Calculated properties

r²SCAN+rVV10//rev-vdW-DF2 run on surface step Ir(CH2CHCH2)* + O* → Ir* + CH2CH(CH2)O* on an Ir(100) surface (remark: this method puts whole depositions too far uphill) finished: reaction energy with each species adsorbed separately = 0.24 eV
PBEsol ΔSCF on r²SCAN+rVV10 geometries run on Br/Si(100)-(2×1) (1 ML, one Br per dimer atom), C atom (in C2H6In; bonded to 3 H and In; one of 2 alike) of reacted InMe3 (split into C2H6BrIn (with Br from the slab, with no bond to the surface) and CH3 (on Si)), surface coverage 0.85 nm⁻² (remark: not checked against measurements; other products may be lower) finished: C 1s CLS (ref.: C bonded to 3 H and In in InMe3 gas) = -0.86 eV
rev-vdW-DF2 run on ScCp2Cl adsorbed on Al/Sc-terminated Al3Sc(111) precovered with 6.9 Cl per nm², 2.03 nm² of surface per periodic cell (remark: this method missed its lab check on clean surfaces; an adsorbed state may be short-lived) finished: energy of adsorption (negative = exothermic) = -1.13 eV, coverage-induced change in adsorption energy from the clean surface (positive if weaker) = 0.27 eV
PBEsol on rescaled r²SCAN geometries run on molybdenum (Mo) (Im-3m), interstitial H paired with interstitial O, pair at 2.54 Å in a cell of 108 lattice sites, no bridging host atoms, 4 Mo in the first shell of H, 4 in that of O (remark: not checked against measurements) finished: E_bind (> 0 attractive, < 0 repulsive) = 0.133 eV
r²SCAN+rVV10 on rescaled r²SCAN geometries run on niobium diboride (NbB2) (P6/mmm), chlorine trapped by the boron vacancy, Cl adjacent to 1 B (remark: not checked against measurements; the real crystal is probably full of vacancies, unlike this ideal one; the small cell strains the interstitial, raising its energy) finished: Eb of interstitial Cl to the vacancy (no ZPE, Eb > 0 for attraction) = 3.38 eV, Cl–vacancy binding energy (relative to interstitial Cl, positive for attraction, with r2SCAN ZPE correction) = 3.41 eV
DD-PBE0 on HSE06 geometries run on zincblende gallium(III) arsenide (F-43m), substitutional Se impurity at the As site complexed with a vacancy on the Ga sublattice, charge 0, spin 1, about Cs symmetry, nucleus: Se with 3 Ga at 2.47 to 2.48 Å, part of the defect, 3.89 Å from the atom with the most spin (remark: the ground state is unsure) finished: spin-up minus spin-down electron count in the atom's Voronoi cell = 0.019 electrons
r²SCAN on HSE06 geometries run on monoclinic hafnium dioxide, substitutional Mg impurity at the Hf site complexed with a substitutional N impurity at the O site, charge 0, spin 1/2, on the O site with 3 Hf at a mean 2.08 Å, about C1 symmetry, nucleus: Hf with 6 O at 2.09 to 2.19 Å and 1 N at 2.21 Å, 2.21 Å from the atom with the most spin finished: spin-up minus spin-down electron count in the atom's Voronoi cell = -0.008 electrons
harmonic transition-state theory on rev-vdW-DF2 run on the reaction Ru(tmm)(CO)3* → Ru(CH2C(CH)CH2)(CO)3* + H* on Al/Ru-terminated RuAl(110), tmm: trimethylenemethane (remark: this method missed its lab check on barriers; a pose with a barely broken bond is lower) finished: lg(k_fwd/s⁻¹) at 200 °C = 10.9, lg(k_fwd/s⁻¹) at 300 °C = 11.3, lg(k_fwd/s⁻¹) at 400 °C = 11.5
HSE06 run on beta-silicon nitride, substitutional Ge impurity at the Si site complexed with a substitutional P impurity at the Si site, most favourable atomic arrangement for each defect charge (remark: not checked against measurements) finished: charge-state +1 relaxation volume, Fermi level pinned to the valence band edge = 0.9 Å³, relaxation volume of the defect with charge +1, electron chemical potential at the CBM = 3.2 Å³, ∂E^f/∂ε_biax, (001) plane, tensile ε > 0, q = +1, EF = VBM = -42 meV/%, lowest slope of formation energy vs. tensile strain among defect orientations, uniaxial stress along [100], charge +1, Fermi level at the valence band maximum = -23 meV/%, maximum strain derivative of the defect formation energy over orientations, uniaxial tension along [100], charge state +1, Fermi level at the VBM = -3 meV/%
PBEsol ΔSCF on r²SCAN+rVV10 geometries run on OCH3-functionalized α-cristobalite SiO2(101) (4.9 groups/nm²), Cl atom (in AlCl2; bonded to Al; one of 2 alike) of reacted AlCl3 (split into AlCl2 (on O) and CH3Cl (with CH3 from the slab, with no bond to the surface)), surface coverage 0.61 nm⁻² (remark: not checked against measurements; other products may be lower) finished: Cl 2p3/2 core-electron binding energy shift (ΔCEBE) relative to Cl bound to Al in an isolated AlCl3 molecule = -2.79 eV
DD-PBE0 on HSE06 geometries run on HfZrO4 (Pc), Y on Zr's site next to interstitial H, polar orthorhombic phase, Hf and Zr in alternate (001) planes, charge -1, spin 1/2, about C1 symmetry, nucleus: Y with 7 O at 2.15 to 2.36 Å and 1 H at 2.69 Å, part of the defect, 5.09 Å from the atom with the most spin (remark: hardly checked against measurements for such a metal; this charge is never the stable one; the isotropic part lacks core polarization) finished: A_iso(⁸⁹Y) = 0.79 MHz, Y-89 axial HFCC b (A∥ = a_iso + 2b) = -0.10 MHz
HSE06 run on wurtzite zinc(II) oxide (P6_3mc), substitutional N impurity at the O site complexed with a substitutional Na impurity at the Zn site, charge +2, spin 1, about C1 symmetry, nucleus: Zn with 3 O at 1.93 Å and 1 N at 2.08 Å, 2.08 Å from the atom with the most spin finished: CQ(⁶⁷Zn) = 31.1 MHz, η_EFG = 0.15, spin-up minus spin-down electron count in the atom's Voronoi cell = 0.051 electrons, s-projected spin magnetization within the atom's PAW sphere = 0.004 electrons, Np↑ − Np↓ in the atom's PAW sphere = 0.020 electrons, Nd↑ − Nd↓ in the atom's PAW sphere = 0.023 electrons